## Ta2PdSe6 (C2/m, monoclinic), S substitutional on Se (SSe) (site 2 of 3), 1 of 18 replaced
PET-OMat-S (machine-learned potential) results
remark: doubtful: it includes the strain energy of another functional's geometry
substitution energy: -0.24 eV

## Cs2InCrI6(110) (Fm-3m, cubic), thickness t = 16.6 Å
HISS results
remark: not the ground state
valence band maximum below the vacuum level: 6.27 eV

## Sn3PO4F3 (P1, triclinic)
DFT-HSE06 results
a-axis length: 12.22 Å
unit-cell edge length c: 4.689 Å

## Be2Ge2P3Sb (C2)
DFT-HSE06 results
formation energy per atom: -0.21 eV/atom

## ZrAg4, (110) surface slab, slab thickness ca. 14 Å, Miller indices {210} referred to the underlying cubic lattice
vdW-DF-cx results
average DOS within approximately ±0.2 eV of the Fermi level: 0.414 states/eV per atom

## BaLaFeO4 (I4mm), (100) surface, 3.8 Å film
HISS results
maximum local spin moment: 3.964 μB

## Sc4SbTeSe2 (P2/m)
DFT (LDA) results
volume: 21.3 A^3/atom

## GeBi2S4 (R-3m, rhombohedral), ultrathin sheet, layer count 1
r2SCAN+rVV10 results
electron affinity: 5.10 eV

## Ir2Ga (P2/m, monoclinic), Co substitutional on Ir (CoIr) (next to 6 Ga and 7 Ir), 1 of 16 replaced
DFT-HSE06 results
substitution energy: 1.05 eV

## MgSn5Te6 (C2/m), (010) surface, 13.2 Å film
DFT-PBEsol results
valence band maximum below the vacuum level: 4.49 eV

## Cu2ZrS3 (C2/m), (001) surface, 19.2 Å film
BEEF-vdW results
valence band maximum below the vacuum level: 5.00 eV

## TaRuRhGa (I-4m2, tetragonal)
DFT-r2SCAN results
average DOS within approximately ±0.4 eV of the Fermi level: 0.297 states/eV per atom

## Ti6PtGe2 (P-62m)
PET-OMat-S (machine-learned potential) results
B0: 136 GPa

## In2S2Te (I41md, tetragonal)
DFT-PBEsol results
a-axis length: 7.537 Å
unit-cell edge length c: 10.95 Å

## La2NiN2 (I4/mmm, tetragonal), neutral vacant N site (VN), supercell of 25 atoms
r2SCAN+rVV10 results
average DOS within approximately ±0.4 eV of the Fermi level: 0.328 states/eV per atom

## Co2Ag3Al3 (Cm, monoclinic)
DFT-PBEsol results
theoretical energy band gap: 0.00 eV